Calculated properties

HSEsol predicts that Hf₂ZrIr₆Pt₃ in C2/m (+1.5% (001) biaxial strain, out-of-plane dimension fixed) has a density of states within about 0.4 eV of the Fermi energy of 0.331 states/eV per atom, a strain energy E_s of 15.55 meV atom⁻¹ and an average in-plane stress (σ_xx + σ_yy)/2 (tensile > 0) of 10.52 GPa.

r²SCAN+rVV10 gives LuSc₂Co₃C₆ in C2 a density of states within about 0.4 eV of the Fermi energy of 0.398 states/eV per atom and an energy relative to the composition-weighted average of ScCoC₂ and LuCoC₂ in their Amm2 forms of 6.631 meV atom⁻¹.

MN12-L gives HfAlB₄ in P6/mmm ((2,2) superlattice) a density of states within about 0.4 eV of the Fermi energy of 0.147 states/eV per atom.

r²SCAN-L gives La₆As₂Se₃S in C2 a density of states within about 0.4 eV of the Fermi energy of 0.505 states/eV per atom.

LDA predicts that Y₆In₃PN₂ in C2/m (lattice fixed to that of Sc₆In₃PN₂) has a density of states within about 0.4 eV of the Fermi energy of 0.455 states/eV per atom.

HSE06 gives V₅FeRu₂ in Cmmm a density of states within about 0.4 eV of the Fermi energy of 0.546 states/eV per atom.

HSE06 gives Hf₂TiCoV₄Ge₄ in Amm2 (at p = 15 GPa) a density of states within about 0.4 eV of the Fermi energy of 0.449 states/eV per atom.

r²SCAN+SOC gives NbC (niobium monocarbide) in Amm2 a density of states within about 0.4 eV of the Fermi energy of 0.719 states/eV per atom.

LDA gives TaNbW₈Mo₂ in P-1 a density of states within about 0.4 eV of the Fermi energy of 0.435 states/eV per atom.

r²SCAN+rVV10 gives SrGaSi in P-6m2 a density of states within about 0.4 eV of the Fermi energy of 0.330 states/eV per atom.

LDA gives Zr₃N₂S in P6₃/mmc a density of states within about 0.4 eV of the Fermi energy of 0.313 states/eV per atom.

PBEsol predicts that Hf₂TaTi₃N₆ in R32 has a density of states within about 0.4 eV of the Fermi energy of 0.353 states/eV per atom, a modulus of rigidity (Hill average) of 159.2 GPa, a VRH-averaged elastic modulus E of 404.5 GPa, an elastic constant C11 of 561.8 GPa, an elastic constant C12 of 163.7 GPa and an elastic constant C13 of 145.4 GPa.

PBEsol gives MgPd₂Au in C2/m a density of states within about 0.4 eV of the Fermi energy of 0.596 states/eV per atom and a highest Γ-point phonon frequency of the simulation cell of 255.3 1/cm.

optPBE-vdW predicts that YSc₂C₂ in P-3m1 has a density of states within about 0.4 eV of the Fermi energy of 0.505 states/eV per atom.

mBEEF gives Ge13C in I-4m2 (+2% biaxial strain in the (001) plane) a density of states within about 0.4 eV of the Fermi energy of 0.079 states/eV per atom.

r²SCAN+D3(BJ) predicts that Pt5S3Se5Te2 in P3m1 (-1% biaxial strain in the (0001) plane) has a density of states within about 0.4 eV of the Fermi energy of 0.221 states/eV per atom, a strain energy E_s of 2.343 meV atom⁻¹ and an average in-plane stress (σ_xx + σ_yy)/2 (tensile > 0) of -1.779 GPa.

r²SCAN gives BaNiGe in Pnma a density of states within about 0.4 eV of the Fermi energy of 0.531 states/eV per atom.

PBEsol gives Cu₂GeTe₃ (copper germanium telluride) in P31m a density of states within about 0.4 eV of the Fermi energy of 0.462 states/eV per atom, a modulus of rigidity (Hill average) of 9.45 GPa, a VRH-averaged elastic modulus E of 26.85 GPa, an elastic constant C11 of 71.10 GPa, an elastic constant C12 of 58.75 GPa and an elastic constant C13 of 37.85 GPa.

HSE06 gives V₂IrRh₅ in I4/mmm a density of states within about 0.4 eV of the Fermi energy of 0.408 states/eV per atom, a modulus of rigidity (Hill average) of 198.3 GPa, a VRH-averaged elastic modulus E of 489.9 GPa, a highest Γ-point phonon frequency of the simulation cell of 294.2 1/cm, an energy relative to the composition-weighted average of VIr₃ and VRh₃ in their Pm-3m forms of -4.559 meV atom⁻¹ and a Hill-averaged Poisson ratio of 0.235.

PBEsol+SOC predicts that L12 PtNi₃ has a density of states within about 0.4 eV of the Fermi energy of 1.558 states/eV per atom, a maximum local spin moment of 0.652 μ_B and a maximum on-site orbital magnetic moment (absolute value) of 0.103 μ_B.

WC gives Ga₇P₃Bi₃Sb in R3m a density of states within about 0.4 eV of the Fermi energy of 0.119 states/eV per atom.

PBEsol gives CrWPt2 in C2/m a density of states within about 0.4 eV of the Fermi energy of 0.918 states/eV per atom, a spin polarisation near the Fermi level of 27.65 %, a highest Γ-point phonon frequency of the simulation cell of 240.9 1/cm and a maximum local spin moment of 1.612 μ_B.

OFR2 gives ScVO₃ in R3c a density of states within about 0.4 eV of the Fermi energy of 0.374 states/eV per atom, a spin polarisation near the Fermi level of 99.81 % and a maximum local spin moment of 1.792 μ_B.

mBEEF predicts that TaPt2S3Te2Se in Cm has a density of states within about 0.4 eV of the Fermi energy of 0.381 states/eV per atom.

PBEsol gives L10 VPt a density of states within about 0.4 eV of the Fermi energy of 0.817 states/eV per atom.

AM05 predicts that Hf₃ZrV₄Sn₄ in Amm2 has a density of states within about 0.4 eV of the Fermi energy of 0.720 states/eV per atom.

optPBE-vdW gives Cu2GeS3 in Imm2 a density of states within about 0.4 eV of the Fermi energy of 0.186 states/eV per atom.

HSE06 gives HfZrAu2Al2 in Amm2 (remark: doubtful: the cells may differ in a second way, such as a distortion that only some of them made, so their differences needn't come from the stated change) a density of states within about 0.4 eV of the Fermi energy of 0.225 states/eV per atom.

optB88-vdW gives Ti₃SiN₂ in P6₃/mmc a density of states within about 0.4 eV of the Fermi energy of 0.409 states/eV per atom.

HSE03 gives infinite-layer LaNiO₂ a density of states within about 0.4 eV of the Fermi energy of 0.075 states/eV per atom, a spin polarisation near the Fermi level of 56.93 % and a maximum local spin moment of 1.012 μ_B.

AM05 predicts that Fe₂Sn₃Si in I4mm has a density of states within about 0.4 eV of the Fermi energy of 0.849 states/eV per atom, a spin polarisation near the Fermi level of -28.04 % and a maximum local spin moment of 1.342 μ_B.

r²SCAN gives Y₂Co₃RuP₄ in C222 a density of states within about 0.4 eV of the Fermi energy of 0.411 states/eV per atom, a spin polarisation near the Fermi level of 12.39 %, a highest Γ-point phonon frequency of the simulation cell of 427.0 1/cm, a maximum local spin moment of 0.935 μ_B and an energy relative to the composition-weighted average of YCo₂P₂ and YRu₂P₂ in their I4/mmm forms of 33.18 meV atom⁻¹.